DFT results

- inward migration of hydrogen at the Al/Ru-terminated (110) surface of RuAl, at 10.5 H nm⁻² (8 in the cell), for the most weakly bound atom with the others left on the surface: lowest-energy site within 2.15 Å → lowest-energy site 2.15 to 4.3 Å deep, tunneling ignored: BEEF-vdW + harmonic transition-state theory on rescaled rev-vdW-DF2 geometries and vibrations (remark: not checked against measurements) decadic logarithm of the 200 °C rate coefficient in s⁻¹ 12.2, decadic logarithm of the 300 °C rate coefficient in s⁻¹ 12.4, decadic logarithm of the 400 °C rate coefficient in s⁻¹ 12.5
- amorphous ZnSnO3, reaction Sn-O + H2 → Sn-H + H-O of one molecule with one Sn-O bond, at one 1.96 Å bond picked for a low product, with the attacked Sn bonded to 5 O, and the leaving O to 1 Sn and 2 Zn at angles of 110° and 112° to the bond: transition-state theory on r2SCAN+rVV10 (remark: not checked against measurements; a learned potential made the glass; other bonds change too; may be several orders of magnitude too high; the search is unsure in glasses with a metal; reducing the cations instead may be far more favourable; the attacked bond doesn't fully break; no tunnelling or back reaction) log₁₀ of the elementary-step rate constant in s⁻¹ once the molecule has reached the bond, at 25 °C -2.8, base-10 logarithm of the per-bond reaction rate in s⁻¹ under equilibrium with the gas phase (p = 1 bar, T = 25 °C) -21.0
- diffusion of subsurface O toward the Si-terminated ZrSi2(021) surface, a, b, c with c < a < b, 9.8 atoms of O per nm² adsorbed (6 per cell), weakest-bound atom's move from its most favourable site 2.58–5.16 Å below the surface to its most favourable site at most 2.58 Å below, the others remaining on the surface: RPBE + harmonic transition-state theory on rescaled rev-vdW-DF2 geometries and vibrations (remark: not checked against measurements) decadic logarithm of the 200 °C rate coefficient in s⁻¹ 2.2, decadic logarithm of the 300 °C rate coefficient in s⁻¹ 4.1, decadic logarithm of the 400 °C rate coefficient in s⁻¹ 5.4
- hydrogen-containing amorphous carbon (36 at.% H, cell formula C96H54), reaction C-C + HBr → C-Br + H-C of one molecule with one C-C bond, selected typical bond: 1.58 Å, target C coordination: 2 H and 2 C, leaving C coordination: 1 H and 3 C, angles to the bond at the leaving atom: 101°, 106°, 113°: transition-state theory on r2SCAN+rVV10 (remark: not checked against measurements; the glass is a bond-switching model; may be several orders of magnitude too high; the highest of 2 saddles; no tunnelling or back reaction) log₁₀ of the elementary-step rate constant in s⁻¹ once the molecule has reached the bond, at 25 °C -14.4, base-10 logarithm of the per-bond reaction rate in s⁻¹ under equilibrium with the gas phase (p = 1 bar, T = 25 °C) -35.9
- B diffusion into the Cu(110) surface, B at 1.8 at./nm², from its strongest binding site on the surface to its strongest within 2.15 Å below it: rev-vdW-DF2 + harmonic transition-state theory (remark: not checked against measurements; the saddle leads to a state with a displaced host atom) decadic logarithm of the 200 °C rate coefficient in s⁻¹ 10.4, decadic logarithm of the 300 °C rate coefficient in s⁻¹ 10.8, decadic logarithm of the 400 °C rate coefficient in s⁻¹ 11.1
- O out-diffusion at the Si/Ti-terminated C54-TiSi2(131) surface, axes a < b < c, the most weakly bound atom of an adsorbed layer of 5.4 O atoms/nm² (4 per cell), with the others left on the surface, from its most stable site 2.15 to 4.3 Å deep to that up to 2.15 Å deep: r2SCAN+rVV10 + harmonic transition-state theory on rescaled rev-vdW-DF2 geometries and vibrations (remark: not checked against measurements) decadic logarithm of the 200 °C rate coefficient in s⁻¹ 12.2, decadic logarithm of the 300 °C rate coefficient in s⁻¹ 12.3, decadic logarithm of the 400 °C rate coefficient in s⁻¹ 12.4
- H out-diffusion at the Mo(111) surface, H adlayer at 15.5 atoms nm⁻², 8 per cell, its weakest-bound atom from the most stable site 2.15–4.3 Å deep to the most stable site no deeper than 2.15 Å, other adatoms left on the surface, no tunneling: r2SCAN+rVV10 + harmonic transition-state theory on rescaled rev-vdW-DF2 geometries and vibrations (remark: not checked against measurements; the saddle leads to a state with another adatom moved) decadic logarithm of the 200 °C rate coefficient in s⁻¹ 10.6, decadic logarithm of the 300 °C rate coefficient in s⁻¹ 11.1, decadic logarithm of the 400 °C rate coefficient in s⁻¹ 11.4
- inward diffusion of carbon at the Al-terminated (110) face of γ-TiAl, indices of the four-atom cell, 1.5 C atoms/nm², from its most stable site up to 2.15 Å deep to that 2.15 to 5 Å deep: rev-vdW-DF2 + harmonic transition-state theory (remark: not checked against measurements; a whole plane shifted sideways, so it may depend on the slab's size) decadic logarithm of the 200 °C rate coefficient in s⁻¹ -13.2, decadic logarithm of the 300 °C rate coefficient in s⁻¹ -8.5, decadic logarithm of the 400 °C rate coefficient in s⁻¹ -5.3